r2SCAN with HSE06 band edges run on CaGe4O9 (#5), substitutional Cr on the Ge site (CrGe), 4c position, (x, y, z) = (0.22, 0.29, 0.32) finished: no. of unpaired e⁻ (charge +2) = 0.00, no. of unpaired e⁻ (charge +1) = 1, no. of unpaired e⁻ (charge 0) = 2, no. of unpaired e⁻ (charge -1) = 3